DFT results

orthorhombic perovskite CsSrCl3 by hybrid DFT (HSE06) => calculated least direct gap 6.81 eV, calculated band gap with spin-orbit coupling 6.76 eV
Nb2Te3 (P2_1/m) by r2SCAN+rVV10 => volume 24.6 Å³ per atom
Nb6OsPd(112) slab (I4/mmm) by DFT (r2SCAN) => surface energy 2.56 J/m²
NaTa3N5(023) slab (Cmcm) by DFT (r2SCAN) => work function 3.39 eV
Cu32MgCd15O64 (I-4) by r2SCAN+U => volume 10.6 Å³ per atom
Ca2Ga3Ge (Pmm2) by r2SCAN+rVV10 => bulk modulus 57 GPa
RaSrO2 (R-3m) by hybrid DFT (HSE06) => calculated least direct gap 3.84 eV
TeSe (P1) by r2SCAN+rVV10 => volume 30.2 Å³ per atom
In3AlO6 (R-3) by DFT (r2SCAN) => formation energy -2.19 eV per atom
NbFeSb (F-43m), (100) surface, no spin by DFT (r2SCAN) => surface energy 2.41 J/m²
delafossite CuAlO2 (R-3m) by DFT (r2SCAN) => shear modulus 89 GPa, Young's modulus 230 GPa
Ca6MgAg2 (Immm), (011) surface by DFT (r2SCAN) => work function 2.92 eV
TbRu3B2 (P6/mmm) by DFT (r2SCAN) (remark: 4f moments left out) => magnetic moment 0.00 μB per atom
ZnInAlTe4 (I-4) by HSE06+D3 => calculated least direct gap 2.04 eV, calculated band gap with spin-orbit coupling 1.46 eV, density 5.55 g/cm³, energy above competing phases 2 meV/atom
1T-TiSeS (P3m1) by r2SCAN+D4 => shear modulus 25 GPa, Young's modulus 60 GPa
Bi3AsTe3 (P2_1/m), Br_Te center by a hydrogen-like model (on r2SCAN+rVV10's band mass) (remark: a hydrogen-like estimate) => defect's donor level by HSE06, below the conduction-band bottom 0.00 eV, defect's deepest level by HSE06, from the nearer band edge 0.00 eV
CoTcSb2O6 (C2/c) by r2SCAN+U => shear modulus 49 GPa, Young's modulus 122 GPa
CaHgPb (P6_3mc) by r2SCAN+rVV10 => density 9.08 g/cm³, energy above competing phases -4 meV/atom, cohesive energy 2.55 eV/atom, states at Fermi level 0.15 per eV per atom
Ti2NbGe2(211) slab (P4/mbm) by DFT (r2SCAN) => surface energy 1.87 J/m²
ScTi3As2 (I4mm) by DFT (r2SCAN) => elongation of the equilibrium shape 1, flatness of the equilibrium shape 1.06, mean surface energy of the equilibrium shape 1.49 J/m², formation energy of a 5 nm particle -0.813 eV per atom, sphericity of the equilibrium shape 0.93
Li2B2Se5 (Cmcm) by r2SCAN+rVV10 => density 3.51 g/cm³, energy above competing phases 40 meV/atom, cohesive energy 3.84 eV/atom
Ag3SnTe3(100) slab (P2_1/c) by DFT (r2SCAN) => surface energy 0.06 J/m²
In4GeSe4 (Pa-3) by HSE06+D3 => calculated band gap 1.62 eV
Te6O11Cl2 (Cmcm) by hybrid DFT (HSE06) => calculated band gap 4.14 eV
Hf15HgC8N8(001) slab (P1) by DFT (r2SCAN) => surface energy 1.74 J/m²
Na2GeTeO6 (P-31c) by DFT (r2SCAN) => density 4.75 g/cm³, energy above competing phases -47 meV/atom, cohesive energy 4.22 eV/atom
Rh4Zn3Al (P4/mmm) by DFT (r2SCAN) => formation energy -0.65 eV per atom
MgZnSnO4 (Imma) by G0W0 from r2SCAN (with r2SCAN's spin-orbit coupling added) => calculated least direct gap by G0W0 with spin-orbit coupling 4.68 eV, calculated excess of the least direct gap over the band gap by G0W0 with spin-orbit coupling 0.05 eV
Fe2NiB (I-4) by DFT (r2SCAN) => largest atomic moment 2.68 μB, magnetisation 1.67 T, size of the spin polarisation at Fermi level 52 %, lead of parallel spins over the best other order 78 meV per magnetic atom
Ti9C2O4 (P-3c1) by DFT (r2SCAN) => shear modulus 124 GPa, Young's modulus 312 GPa
C6ON4(11-2) slab (P2_1/c) by r2SCAN+rVV10 => surface energy 0.17 J/m²
GaTa3O9 (C2/c) by hybrid DFT (HSE06) => volume 16.6 Å³ per atom